PtAl2 (platinum dialuminide) (Fm-3m, No. 225) (C1 (fluorite) structure, fully relaxed tensile deformation in the [221] direction) was studied in r2SCAN (remark: past the first instability in r2SCAN), where its lateral strain ε_lat normal to the plane containing the load axis and [1-10] at 12.5% longitudinal tensile strain equals -6.8 %, its lateral strain ε_lat normal to the plane containing the load axis and [1-10] at 15% longitudinal tensile strain equals -8.5 %, its lateral strain ε_lat normal to the plane containing the load axis and [1-10] at 17.5% longitudinal tensile strain equals -10.4 %, its lateral strain ε_lat normal to the plane containing the load axis and [1-10] at 18.8% longitudinal tensile strain equals -11.3 %, its lateral strain ε_lat normal to the plane containing the load axis and [1-10] at 20% longitudinal tensile strain equals -12.2 % and its lateral strain ε_lat normal to the plane containing the load axis and [1-10] at 22.5% longitudinal tensile strain equals -13.3 %.
Within r2SCAN, an ordered alloy with Mg on 1 of 16 Mo sites in Mo (Im-3m) (neutral Mo15Mg cell of symmetry Pm-3m, in tension along [100], other stresses relaxed) is found to have an ε_trans along [010] at ε_axial = +13.6% of -3.7 %, an ε_trans along [010] at ε_axial = +15% of -4.2 % and an ε_trans along [010] at ε_axial = +17.5% of -5.2 %.